Crystal & Case & Theory & Remark & Segregation energy from the same defect in bulk NiSi2 (negative if bound) [eV] \\
\hline
diffusion of the Si self-interstitial along the metastable form of the coincidence interface of Si-terminated NiSi2(111) with N-terminated TiN(111) & near-coincidence 7:12 cell, rotated through 10.9°, TiN layer under -2.8% and -2.8% in-plane strain & RPBE & the same calculation in r2SCAN missed its lab check; an idealized interface; the defect's lowest form includes an antisite, and might come apart; the clean interface may be only metastable & -3.51 \\
diffusion of the Ni vacancy along the Σ3 (111)[1-10] symmetric tilt grain boundary in fluorite NiSi2 & - & r2SCAN meta-GGA & not checked against measurements & -0.14 \\